Calculated properties

We ran HISS on N at the O position in hafnon (hafnium orthosilicate) (total spin moment of 0 μB in the +1 charge state and 1 μB in the 0 charge state) (remark: one charge is never the lowest (negative U); the same atoms are lower as another defect; the spin is unsure; this method missed its lab check) and found that its transition level above valence band (+1/0) is 1.86 eV and its transition level below conduction band (+1/0) is 6.34 eV.
When interstitial H near SiO2 on Si-strained Si0.5Ge0.5(001) (8.6 Å into Si0.5Ge0.5 from interface 1, bonded to 1 Ge + 1 Si at charge +1 and to 1 Si at charge -1) is calculated with HISS (remark: one site in one model; includes a wider rearrangement of the stack; the same calculation in HSE06 missed its lab check), the effective correlation energy U (charge 0) is -0.58 eV.
When the reaction Hf(MeCp)2* → Hf(cyclo[C(CH2)CHCHCHCH])(MeCp)* + H* on Si-terminated HfSi(210) (axes b < c < a) is calculated with harmonic transition-state theory on optB88-vdW//rev-vdW-DF2 (remark: the same calculation in rev-vdW-DF2 missed its lab check on barriers; the barrier may be too low, as DFT didn't follow the whole path), the log10 of the forward rate constant in s⁻¹ (200 °C) is 3.9, the log10 of the forward rate constant in s⁻¹ (300 °C) is 5.5 and the log10 of the forward rate constant in s⁻¹ (400 °C) is 6.6.
When the ligand transfer F* + GeCl4 → Cl* + GeFCl3, which hands Cl to a top Al atom (originally bonded to 2 O and 2 F) on fluorinated α-Al2O3 (0001) surface with an F coverage of 10.2 nm⁻² (1.37 nm² slab cell) is calculated with HSE06-D3(BJ)//r²SCAN+rVV10 (remark: r2SCAN+rVV10 missed its lab check on barriers; the starting site has a lower form), the activation barrier (from the adsorbed state) is 0.45 eV, the transition-state energy (relative to the separated reactants) is -0.03 eV and the reverse barrier (from the adsorbed products) is 0.39 eV.
When a (0001) slab of GaN in the wurtzite structure between the SrO faces of shorted SrNbO3(001) electrodes (8 cation planes thick, cubic perovskite SrNbO3 strained to fit the film, abrupt single-domain model, planes counted from the interface that the polarization points away from) is calculated with r²SCAN+rVV10 (remark: not checked against measurements; an electrode reconstructed), the mean cation Bader charge in cation plane 1 is 1.56 e, the mean cation Bader charge in cation plane 2 is 1.62 e, the mean cation Bader charge in cation plane 3 is 1.62 e, the mean cation Bader charge in cation plane 4 is 1.62 e, the mean cation Bader charge in cation plane 5 is 1.62 e and the mean cation Bader charge in cation plane 6 is 1.62 e.
When HfO2:In (Pca2₁, 6.25% cation-site substitution, 1.56% of O sites vacant for charge balance) (in-plane lattice fixed to the polar phase's (001) plane at -2% biaxial strain, most stable orientation of this phase, one Hf30In2O63 special quasirandom structure) is calculated with r²SCAN+rVV10 (remark: not checked against measurements), the shortest edge of the pseudocubic cell is 4.928 Å, the middle edge of the pseudocubic cell is 5.127 Å and the longest edge of the pseudocubic cell is 5.254 Å.
We ran optB86b-vdW on a bilayer of GaSe-type GaInS2 (S-In-Ga-S from the bottom) on SnSe2 in AbC BccB stacking (stacking listed bottom to top, anions in uppercase, layers strained to a common in-plane lattice constant) (remark: not checked against measurements) and found that its theoretical band gap is 0.61 eV.
We ran r2SCAN on Ge diffusion via vacancies in titanium disilicide (Cmcm, orthorhombic) (on the Si site, paired with a V_Si, axes a < c < b, rich limits from the pure elements or spontaneous vacancy formation, competing phases ignored) (remark: this method missed its lab check; diffusion in real samples may be far faster) and found that its activation energy of diffusion with equilibrium vacancies (Ti-rich) is 0.86 eV and its activation energy of diffusion with equilibrium vacancies (Si-rich) is 1.57 eV.